Computed values

formula & space group & system & method & remark & result & expt. \\
\hline
amorphous In-Ga-Zn-O (In:Ga:Zn = 1:3:6) & - & 10 non-hydroxyl O atoms (those within 4 Å of the defect) at interstitial H (charge -1; as a hydroxyl; nearest metals Zn at 2.3 Å, Zn at 2.3 Å, Zn at 2.6 Å, Zn at 2.7 Å and In at 2.8 Å) & r2SCAN & not checked against measurements; a learned potential made the glass; metals trap two of the electrons, and in HSE06 such forms are almost never as stable as charge +1; without the cell's charged background, about 0.2 eV higher per unit of positive charge & initial-state ⟨E$_B$(defect) − E$_B$(no defect)⟩ for the O 1s level of the same atoms -0.11 eV & - \\
(OH + H)/Si(100)-(2×1) (one pair per dimer, all OH on one side of the row) & - & N atom (in a molecule with no bond to the surface; bonded to C and N; accepting an H bond from O) of intact adsorbed 1,2,4-triazole, θ = 0.85 nm⁻² & r2SCAN ΔSCF on r2SCAN+rVV10 geometries & not checked against measurements; the surface is metastable, as it has a lower form & core-level N 1s binding-energy shift (relative to N bonded to C and N in gaseous triazole) -1.15 eV; initial-state part of the N 1s shift (relative to N bonded to C and N in gaseous triazole) 0.37 eV; final-state (screening) part of the N 1s shift (relative to N bonded to C and N in gaseous triazole) -1.52 eV & - \\
cyclo[C(CHCH3)CHCHCHCH] adsorbed on Al-terminated Ni2Al3(10-11) & - & - & optB88-vdW//rev-vdW-DF2 & the same calculation in rev-vdW-DF2 missed its lab check & adsorption energy E$_{ads}$ (negative = bound) -2.87 eV; formation energy (reference species: CH$_4$(g), H$_2$(g)) 5.35 eV & - \\
Si at the Σ5 (001) twist grain boundary in fcc Al & - & one solute atom per 0.80 nm² & r2SCAN & only its sign was checked against measurements & Rice-Wang change in work of separation per solute atom, solute at its most stable site on either fracture surface (negative if embrittling) -0.09 eV; work of separation with solute minus that without, per area (solute at the most stable site of either fracture surface) -0.02 J m-2 & - \\
reaction Ru(C2H5)Cp(CO)2* → RuCp(CO)2* + C2H5* on Ru(0001) precovered with 5.0 C2H5 per nm² & - & simulation cell of 1.59 nm² in the surface plane & rev-vdW-DF2 & this method missed its lab check on clean surfaces' barriers; the layer rearranges into a higher form than its reference, and a lower one may exist; the search may have missed a lower arrangement of the layer; it binds differently on the clean surface & ΔΔE_TS (covered − clean, each vs. gas phase) 2.04 eV & - \\
Ni(CO)$_4$/Si-covered δ-Ni$_2$Si(100) (b < a < c, Ni-terminated, 13.4 Si/nm²) & - & simulation cell of 1.05 nm² in the surface plane & rev-vdW-DF2 & this method missed its lab check on clean surfaces; the surface itself rearranges; an adsorbed state may be short-lived; it may split as it lands & shift in adsorption energy vs. the clean surface (positive if weaker) 0.93 eV & - \\
the reaction Pt(CH2CHCH2)2* → Pt(CH2CHCH2)(CH2CHCH)* + H* on Si-terminated PtSi(011) (axes b < a < c) precovered with 3.8 N(CH3)2 per nm² & - & 1.58 nm² cell & harmonic transition-state theory on optB88-vdW//rev-vdW-DF2 & the same calculation in rev-vdW-DF2 missed its lab check on clean surfaces' barriers; may be too fast, as any rise to the separated fragments isn't counted & log10(k$_f$/s⁻¹) at 200 °C -1.8; log10(k$_f$/s⁻¹) at 300 °C 0.7; log10(k$_f$/s⁻¹) at 400 °C 2.6; base-10 logarithm of the reaction probability per incident gas molecule at 300 °C, if not blocked by the layer -1.0 & - \\
CF$_2$ adsorption complex on clean Re(0001) & - & molecular adsorbate, areal density 0.95 nm⁻² & r2SCAN+rVV10 & this method missed its lab check; at best metastable, as a reacted form is lower in r2SCAN+rVV10 & adsorption energy (negative if bound) -2.71 eV & - \\
reaction Rh(CH2CHCH2)3* + O* → Rh(CH2CHCH2)2* + CH2CHCH2O* on Rh(111) precovered with 5.7 CO per nm² & - & simulation cell of 1.57 nm² in the surface plane & r2SCAN+rVV10//rev-vdW-DF2 & the same calculation in rev-vdW-DF2 missed its lab check on clean surfaces' barriers; an adsorbed state may be short-lived; the barrier may be too low, as DFT didn't follow the whole path; DFT didn't follow the whole path; the slab's lower magnetic state isn't used & activation energy relative to the separately adsorbed reactants 1.69 eV & - \\
reaction AlH(CH3)2* → AlH(CH3)* + CH3* on Al-terminated θ-CuAl2(001) precovered with 2.2 Me-amd per nm² & - & 1.83 nm² cell, Me-amd: N,N'-dimethylacetamidinate & RPBE//rev-vdW-DF2 & this method puts whole depositions too far uphill; the layer has a lower arrangement that the search missed & reaction energy with each species adsorbed separately 0.06 eV & - \\
IrF6 adsorbed on Ir(100) & - & - & detailed balance with unit sticking on RPBE//rev-vdW-DF2 & the same calculation in rev-vdW-DF2 missed its lab check on binding energies & desorption rate constant at 200 °C, log10(k/s⁻¹) 5.7; desorption rate constant at 300 °C, log10(k/s⁻¹) 7.5; desorption rate constant at 400 °C, log10(k/s⁻¹) 8.7 & - \\
Ni & Fm-3m & (557) surface, unreconstructed, vicinal to (111) & PBEsol & not checked against measurements & specific surface energy 2.50 J m-2 & Ni (Fm-3m): mean surface energy 1.9 J/m² (solid-vapour, near melting point) \\
H-terminated Ge(100)-(2×1) (one H per dimer atom) & - & recoil ejection of Ge from the surface, Ge launched straight out along the surface normal, 4×Ge-Ge bonds, 2.72 Å under the highest atom, A = 1.28 nm², T = 0 K & r2SCAN molecular dynamics & this method missed its lab check on differences between elements' cohesive energies; it probably has to squeeze past another atom; from the kinematics of one elastic head-on hit from behind, so not a sputtering threshold & minimum He projectile energy E$_{min}$ for the threshold recoil 53.9 eV; minimum Ne projectile energy E$_{min}$ for the threshold recoil 15.7 eV; minimum Ar projectile energy E$_{min}$ for the threshold recoil 11.7 eV; minimum Kr projectile energy E$_{min}$ for the threshold recoil 10.7 eV; minimum Xe projectile energy E$_{min}$ for the threshold recoil 11.6 eV; critical electron-beam energy for recoil ejection 278 keV & - \\
a 5-layer stack of InSe in AbbA BccB CaaC BccB AbbA stacking & - & sites lettered from the bottom, anions in capitals & r2SCAN+rVV10 & - & Δz between the facing atomic planes of layers 1 and 2 (bottom layer = 1) 3.124 Å; Δz between the facing atomic planes of layers 2 and 3 (bottom layer = 1) 3.114 Å; Δz between the facing atomic planes of layers 3 and 4 (bottom layer = 1) 3.114 Å; Δz between the facing atomic planes of layers 4 and 5 (bottom layer = 1) 3.124 Å & - \\
monoclinic HfO2(010) between TiN(001) electrodes with 3.7 more O per nm² & - & O atom (bonded to 3 Hf at 2.01 to 2.16 Å; 2.7 Å from the defect's centre; 4.1 Å into the monoclinic HfO2(010) from the electrode's outer plane) at H on O's site (2.0 Å into the monoclinic HfO2(010) from the electrode's outer plane) in a stack & r2SCAN ΔSCF & atoms' shifts narrowly missed their lab check; one small model of the interface; the shift's zero is unsure by a few tenths of an eV & ΔE$_B$(O 1s) with respect to the mean E$_B$ 3 to 5.5 Å from the metal in monoclinic HfO$_2$(010) without the defect -0.09 eV & - \\
WSe$_2$ (3 ML, layer sequence AbA BcB CbC) & - & stacking written from the bottom layer up, anion sites capitalized & optB86b-vdW & not checked against measurements; sensitive to the choice of valence shells & interlayer binding energy per van der Waals gap 25.05 meV Å⁻² & - \\
B1 lead(II) selenide & - & P$_\text{Pb}$ defect, each chemical potential set to the energy per atom of the pure element & r2SCAN+rVV10 with HSE06 band edges & not checked against measurements & defect formation enthalpy with the Fermi energy at midgap 2.26 eV; most stable charge state with the Fermi level at midgap 1 e & - \\
zinc telluride & F$\bar{4}$3m, No. 216 & V$_\text{Te}$ defect, μ$_{tot}$(q = +2) = 0 μB, μ$_{tot}$(q = +1) = 1 μB & r2SCAN + one-dimensional multiphonon theory with HSE06 coupling & one charge is never the lowest (negative U); one vibration describes it poorly; such values missed their lab check badly, and real capture can be far faster & direct MPE hole capture cross section at 300 K (initial charge +1) 5.6e-17 cm² & - \\
the gas-phase abstraction Al(C2H5)3 + NH2 → Al(C2H4)(C2H5)2 + NH3 & - & - & CCSD(T)//ωB97X-D3(BJ) & - & enthalpy change from reactants to products at 298 K -84.4 kJ mol⁻¹ & - \\
amorphous In-Zn oxide (In:Zn = 5:1) & - & In atom (bonded to 5 O; to 6 O without the defect; 2.65 Å from the defect) at an O vacancy (charge 0; the missing O was bonded to 3 In; nearest metals In at 1.5 Å, In at 1.9 Å, In at 2.7 Å, In at 2.8 Å and Zn at 2.9 Å) & r2SCAN & not checked against measurements; a learned potential made the glass; with the core hole its sign may differ & initial-state In 1s core-level binding energy shift relative to the In average in the defect-free film 0.20 eV; defect-induced initial-state shift in the In 1s binding energy of the same atom 0.75 eV & - \\
initially bare monoclinic HfO2(-111), after adding 5.3 HF per nm² & - & one impact of a neutral 25 eV Ar atom, 0 K slab, normal-incidence trajectory whose line lies 1.68 Å from H 0.8 Å under the top and 1.51 Å from O 1.7 Å under the top, taken at the projectile's force maximum & r2SCAN molecular dynamics & one trajectory, not a mean & force on the bombarding species 65.5 eV/Å; distance from the impinging particle to its closest hafnium neighbor 1.60 Å; depth of the projectile relative to the highest host atom (positive below, negative above) 1.05 Å & - \\
amorphous In-Ga-Zn-O (In:Ga:Zn = 1:3:2) & - & Ga atom (bonded to 4 O; 3.86 Å from the defect) at interstitial H (charge -1; as H on metal; nearest metals Zn at 1.7 Å, Zn at 1.7 Å, Ga at 2.6 Å, Ga at 3.0 Å and Zn at 3.6 Å) & HSE06 on r2SCAN geometries & such values missed their lab check; a learned potential made the glass; usually not the lowest form at this charge & C_Q(⁷¹Ga) -21.5 MHz & - \\
molybdenum & Im$\bar{3}$m, No. 229 & Cu-F complex (substitutional Cu and off-center substitutional F on two Mo sites), 108-site cell, d$_{pair}$ = 2.38 Å, site-to-site distance 3.15 Å, no host neighbors in common, CN(F–Mo) = 4 & PBEsol on rescaled r2SCAN geometries & the same calculation in r2SCAN missed its lab check on indium's pairs in Cu and Ag; may include binding to the vacancy beside F; the interaction reaches far, so further shells and periodic images may matter & pair binding energy (positive when binding is favorable) 0.381 eV & - \\
silicon carbide & P6$_3$mc, No. 186 & O_i at the 90° C-core Shockley partial in the basal plane, 4H polytype, Burgers vector 1/3⟨1-100⟩, line along ⟨11-20⟩, glide plane (0001), core structure: glide set, with the double-period reconstruction, one defect per 12.3 Å of line & r2SCAN & this method missed its lab check in Si; the core shifts or is rebuilt, so it depends on the defects' spacing & defect–dislocation binding energy at E$_F$ = E$_V$ + 0.48 eV, positive for attraction 5.33 eV; defect–dislocation binding energy at E$_F$ = E$_V$ + 2.4 eV, positive for attraction 3.08 eV & - \\